gaseous SiMe3Et, name: ethyltrimethylsilane; G0W0@ωB97X-D3(BJ)//ωB97X-D3(BJ); IE of occupied level 7, numbered from the top with degenerate levels merged: 14.3 eV; IE of occupied level 8, numbered from the top with degenerate levels merged: 14.7 eV; IE of occupied level 9, numbered from the top with degenerate levels merged: 15.2 eV; IE of occupied level 10, numbered from the top with degenerate levels merged: 15.8 eV
gaseous SbHMe, name: hydrido(methyl)antimony; G0W0@ωB97X-D3(BJ)//ωB97X-D3(BJ) (remark: not checked against measurements); IE of occupied level 7, numbered from the top with degenerate levels merged: 17.6 eV; IE of occupied level 8, numbered from the top with degenerate levels merged: 22.6 eV
gaseous PCl2(NHtBu), name: (tert-butylamino)dichlorophosphine; G0W0@ωB97X-D3(BJ)//ωB97X-D3(BJ); IE of occupied level 7, numbered from the top with degenerate levels merged: 12.7 eV; IE of occupied level 8, numbered from the top with degenerate levels merged: 13.1 eV; IE of occupied level 9, numbered from the top with degenerate levels merged: 13.6 eV; IE of occupied level 10, numbered from the top with degenerate levels merged: 14.1 eV; IE of occupied level 11, numbered from the top with degenerate levels merged: 14.2 eV; IE of occupied level 12, numbered from the top with degenerate levels merged: 14.5 eV
gaseous Ru(vtms)(CO)4, name: tetracarbonyl(vinyltrimethylsilane)ruthenium; G0W0@ωB97X-D3(BJ)//ωB97X-D3(BJ) (remark: not checked against measurements); IE of occupied level 7, numbered from the top with degenerate levels merged: 11.0 eV; IE of occupied level 8, numbered from the top with degenerate levels merged: 13.6 eV; IE of occupied level 9, numbered from the top with degenerate levels merged: 14.1 eV; IE of occupied level 10, numbered from the top with degenerate levels merged: 14.2 eV; IE of occupied level 11, numbered from the top with degenerate levels merged: 14.3 eV; IE of occupied level 12, numbered from the top with degenerate levels merged: 14.5 eV
gaseous WH2F4, name: tetrafluorodihydridotungsten; G0W0@ωB97X-D3(BJ)//ωB97X-D3(BJ) (remark: not checked against measurements); IE of occupied level 7, numbered from the top with degenerate levels merged: 17.1 eV; IE of occupied level 8, numbered from the top with degenerate levels merged: 17.2 eV; IE of occupied level 9, numbered from the top with degenerate levels merged: 17.9 eV; IE of occupied level 10, numbered from the top with degenerate levels merged: 18.3 eV; IE of occupied level 11, numbered from the top with degenerate levels merged: 36.8 eV; IE of occupied level 12, numbered from the top with degenerate levels merged: 37.3 eV
gaseous RhCl(CO)3, name: tricarbonylchlororhodium; G0W0@ωB97X-D3(BJ)//ωB97X-D3(BJ) (remark: not checked against measurements); IE of occupied level 7, numbered from the top with degenerate levels merged: 11.9 eV; IE of occupied level 8, numbered from the top with degenerate levels merged: 15.4 eV; IE of occupied level 9, numbered from the top with degenerate levels merged: 16.8 eV; IE of occupied level 10, numbered from the top with degenerate levels merged: 17.3 eV; IE of occupied level 11, numbered from the top with degenerate levels merged: 17.7 eV; IE of occupied level 12, numbered from the top with degenerate levels merged: 19.9 eV
gaseous NbF5(NCMe), name: (acetonitrile)pentafluoroniobium; G0W0@ωB97X-D3(BJ)//ωB97X-D3(BJ) (remark: not checked against measurements); IE of occupied level 7, numbered from the top with degenerate levels merged: 16.4 eV; IE of occupied level 8, numbered from the top with degenerate levels merged: 17.0 eV; IE of occupied level 9, numbered from the top with degenerate levels merged: 17.5 eV; IE of occupied level 10, numbered from the top with degenerate levels merged: 17.5 eV; IE of occupied level 11, numbered from the top with degenerate levels merged: 19.0 eV; IE of occupied level 12, numbered from the top with degenerate levels merged: 26.5 eV
gaseous RuEt(CO)2, name: dicarbonyl(ethyl)ruthenium; G0W0@ωB97X-D3(BJ)//ωB97X-D3(BJ) (remark: not checked against measurements); IE of occupied level 7, numbered from the top with degenerate levels merged: 9.2 eV; IE of occupied level 8, numbered from the top with degenerate levels merged: 13.1 eV; IE of occupied level 9, numbered from the top with degenerate levels merged: 13.7 eV; IE of occupied level 10, numbered from the top with degenerate levels merged: 14.7 eV; IE of occupied level 11, numbered from the top with degenerate levels merged: 15.3 eV; IE of occupied level 12, numbered from the top with degenerate levels merged: 15.5 eV
gaseous ZrClBr, name: bromochlorozirconium; G0W0@ωB97X-D3(BJ)//ωB97X-D3(BJ) (remark: not checked against measurements); IE of occupied level 7, numbered from the top with degenerate levels merged: 23.4 eV; IE of occupied level 8, numbered from the top with degenerate levels merged: 24.4 eV; IE of occupied level 9, numbered from the top with degenerate levels merged: 37.1 eV; IE of occupied level 10, numbered from the top with degenerate levels merged: 38.3 eV
gaseous WOF, name: fluorooxotungsten; G0W0@ωB97X-D3(BJ)//ωB97X-D3(BJ) (remark: not checked against measurements); IE of occupied level 7, numbered from the top with degenerate levels merged: 15.4 eV; IE of occupied level 8, numbered from the top with degenerate levels merged: 16.4 eV; IE of occupied level 9, numbered from the top with degenerate levels merged: 28.5 eV; IE of occupied level 10, numbered from the top with degenerate levels merged: 36.1 eV
gaseous WCl5(OSiMe3), name: pentachloro(trimethylsiloxo)tungsten; G0W0@ωB97X-D3(BJ)//ωB97X-D3(BJ) (remark: not checked against measurements); IE of occupied level 7, numbered from the top with degenerate levels merged: 13.9 eV; IE of occupied level 8, numbered from the top with degenerate levels merged: 14.3 eV; IE of occupied level 9, numbered from the top with degenerate levels merged: 14.5 eV; IE of occupied level 10, numbered from the top with degenerate levels merged: 14.6 eV; IE of occupied level 11, numbered from the top with degenerate levels merged: 14.8 eV; IE of occupied level 12, numbered from the top with degenerate levels merged: 14.9 eV
gaseous BH2(CF3), name: (trifluoromethyl)borane; G0W0@ωB97X-D3(BJ)//ωB97X-D3(BJ) (remark: not checked against measurements); IE of occupied level 7, numbered from the top with degenerate levels merged: 20.2 eV; IE of occupied level 8, numbered from the top with degenerate levels merged: 20.8 eV; IE of occupied level 9, numbered from the top with degenerate levels merged: 23.9 eV; IE of occupied level 10, numbered from the top with degenerate levels merged: 38.1 eV; IE of occupied level 11, numbered from the top with degenerate levels merged: 40.7 eV
gaseous AsH(NHMe)2, name: bis(methylamino)arsine; G0W0@ωB97X-D3(BJ)//ωB97X-D3(BJ); IE of occupied level 7, numbered from the top with degenerate levels merged: 14.6 eV; IE of occupied level 8, numbered from the top with degenerate levels merged: 14.8 eV; IE of occupied level 9, numbered from the top with degenerate levels merged: 15.2 eV; IE of occupied level 10, numbered from the top with degenerate levels merged: 15.8 eV; IE of occupied level 11, numbered from the top with degenerate levels merged: 16.5 eV; IE of occupied level 12, numbered from the top with degenerate levels merged: 19.3 eV
gaseous Se(CF3)Cl, name: chloro(trifluoromethyl)selenium; G0W0@ωB97X-D3(BJ)//ωB97X-D3(BJ); IE of occupied level 7, numbered from the top with degenerate levels merged: 16.4 eV; IE of occupied level 8, numbered from the top with degenerate levels merged: 17.4 eV; IE of occupied level 9, numbered from the top with degenerate levels merged: 19.2 eV
gaseous SiMe2F, name: fluorodimethylsilicon; G0W0@ωB97X-D3(BJ)//ωB97X-D3(BJ) (remark: not checked against measurements); IE of occupied level 7, numbered from the top with degenerate levels merged: 14.4 eV; IE of occupied level 8, numbered from the top with degenerate levels merged: 14.6 eV; IE of occupied level 9, numbered from the top with degenerate levels merged: 14.9 eV; IE of occupied level 10, numbered from the top with degenerate levels merged: 15.1 eV; IE of occupied level 11, numbered from the top with degenerate levels merged: 15.4 eV; IE of occupied level 12, numbered from the top with degenerate levels merged: 15.6 eV
gaseous La(OEt)3, name: triethoxolanthanum; G0W0@ωB97X-D3(BJ)//ωB97X-D3(BJ) (remark: not checked against measurements); IE of occupied level 7, numbered from the top with degenerate levels merged: 14.7 eV; IE of occupied level 8, numbered from the top with degenerate levels merged: 14.9 eV; IE of occupied level 9, numbered from the top with degenerate levels merged: 15.4 eV; IE of occupied level 10, numbered from the top with degenerate levels merged: 19.4 eV; IE of occupied level 11, numbered from the top with degenerate levels merged: 23.0 eV; IE of occupied level 12, numbered from the top with degenerate levels merged: 25.0 eV
gaseous Ti(GeH3)Cl3, name: trichloro(germyl)titanium; G0W0@ωB97X-D3(BJ)//ωB97X-D3(BJ) (remark: not checked against measurements); IE of occupied level 7, numbered from the top with degenerate levels merged: 13.9 eV; IE of occupied level 8, numbered from the top with degenerate levels merged: 18.4 eV; IE of occupied level 9, numbered from the top with degenerate levels merged: 24.8 eV
gaseous Ni(PF3)3, name: tris(trifluorophosphine)nickel; G0W0@ωB97X-D3(BJ)//ωB97X-D3(BJ) (remark: not checked against measurements); IE of occupied level 7, numbered from the top with degenerate levels merged: 16.5 eV; IE of occupied level 8, numbered from the top with degenerate levels merged: 17.6 eV; IE of occupied level 9, numbered from the top with degenerate levels merged: 18.7 eV; IE of occupied level 10, numbered from the top with degenerate levels merged: 19.0 eV; IE of occupied level 11, numbered from the top with degenerate levels merged: 19.6 eV; IE of occupied level 12, numbered from the top with degenerate levels merged: 22.7 eV
gaseous c-C4H3F5, name: 1,1,2,2,3-pentafluorocyclobutane; G0W0@ωB97X-D3(BJ)//ωB97X-D3(BJ); IE of occupied level 7, numbered from the top with degenerate levels merged: 16.6 eV; IE of occupied level 8, numbered from the top with degenerate levels merged: 17.0 eV; IE of occupied level 9, numbered from the top with degenerate levels merged: 17.2 eV; IE of occupied level 10, numbered from the top with degenerate levels merged: 18.0 eV; IE of occupied level 11, numbered from the top with degenerate levels merged: 18.5 eV; IE of occupied level 12, numbered from the top with degenerate levels merged: 19.2 eV
gaseous SeH(SiMe3), name: hydrido(trimethylsilyl)selenium; G0W0@ωB97X-D3(BJ)//ωB97X-D3(BJ); IE of occupied level 7, numbered from the top with degenerate levels merged: 14.7 eV; IE of occupied level 8, numbered from the top with degenerate levels merged: 15.9 eV
gaseous AlMe2(NH3), name: amminedimethylaluminium; G0W0@ωB97X-D3(BJ)//ωB97X-D3(BJ) (remark: not checked against measurements); IE of occupied level 7, numbered from the top with degenerate levels merged: 13.3 eV; IE of occupied level 8, numbered from the top with degenerate levels merged: 14.8 eV; IE of occupied level 9, numbered from the top with degenerate levels merged: 18.6 eV; IE of occupied level 10, numbered from the top with degenerate levels merged: 21.2 eV; IE of occupied level 11, numbered from the top with degenerate levels merged: 29.7 eV
gaseous CrCp2, name: bis(cyclopentadienyl)chromium; G0W0@ωB97X-D3(BJ)//ωB97X-D3(BJ) (remark: not checked against measurements); IE of occupied level 7, numbered from the top with degenerate levels merged: 9.3 eV; IE of occupied level 8, numbered from the top with degenerate levels merged: 12.4 eV; IE of occupied level 9, numbered from the top with degenerate levels merged: 13.0 eV; IE of occupied level 10, numbered from the top with degenerate levels merged: 13.6 eV; IE of occupied level 11, numbered from the top with degenerate levels merged: 13.7 eV; IE of occupied level 12, numbered from the top with degenerate levels merged: 17.4 eV
gaseous BrF2, name: bromine difluoride; G0W0@ωB97X-D3(BJ)//ωB97X-D3(BJ) (remark: not checked against measurements); IE of occupied level 7, numbered from the top with degenerate levels merged: 15.6 eV; IE of occupied level 8, numbered from the top with degenerate levels merged: 15.6 eV; IE of occupied level 9, numbered from the top with degenerate levels merged: 16.3 eV; IE of occupied level 10, numbered from the top with degenerate levels merged: 16.8 eV; IE of occupied level 11, numbered from the top with degenerate levels merged: 18.0 eV; IE of occupied level 12, numbered from the top with degenerate levels merged: 18.5 eV
gaseous Ru(allyl)Br(CO)3, name: (allyl)bromotricarbonylruthenium; G0W0@ωB97X-D3(BJ)//ωB97X-D3(BJ) (remark: not checked against measurements); IE of occupied level 7, numbered from the top with degenerate levels merged: 14.0 eV; IE of occupied level 8, numbered from the top with degenerate levels merged: 15.3 eV; IE of occupied level 9, numbered from the top with degenerate levels merged: 16.2 eV; IE of occupied level 10, numbered from the top with degenerate levels merged: 16.3 eV; IE of occupied level 11, numbered from the top with degenerate levels merged: 16.6 eV; IE of occupied level 12, numbered from the top with degenerate levels merged: 17.1 eV
gaseous NHF, name: fluorohydridonitrogen; G0W0@ωB97X-D3(BJ)//ωB97X-D3(BJ) (remark: not checked against measurements); IE of occupied level 7, numbered from the top with degenerate levels merged: 18.0 eV; IE of occupied level 8, numbered from the top with degenerate levels merged: 19.4 eV; IE of occupied level 9, numbered from the top with degenerate levels merged: 26.0 eV; IE of occupied level 10, numbered from the top with degenerate levels merged: 27.4 eV; IE of occupied level 11, numbered from the top with degenerate levels merged: 39.7 eV
gaseous ZrI3, name: zirconium triiodide; G0W0@ωB97X-D3(BJ)//ωB97X-D3(BJ) (remark: not checked against measurements); IE of occupied level 7, numbered from the top with degenerate levels merged: 37.5 eV; IE of occupied level 8, numbered from the top with degenerate levels merged: 38.2 eV
gaseous B(NCO)3, name: tris(isocyanato)borane; G0W0@ωB97X-D3(BJ)//ωB97X-D3(BJ); IE of occupied level 7, numbered from the top with degenerate levels merged: 19.6 eV
gaseous CrO2Me2, name: dimethyldioxochromium; G0W0@ωB97X-D3(BJ)//ωB97X-D3(BJ) (remark: not checked against measurements); IE of occupied level 7, numbered from the top with degenerate levels merged: 14.4 eV; IE of occupied level 8, numbered from the top with degenerate levels merged: 14.7 eV; IE of occupied level 9, numbered from the top with degenerate levels merged: 15.1 eV; IE of occupied level 10, numbered from the top with degenerate levels merged: 15.1 eV; IE of occupied level 11, numbered from the top with degenerate levels merged: 15.2 eV; IE of occupied level 12, numbered from the top with degenerate levels merged: 22.7 eV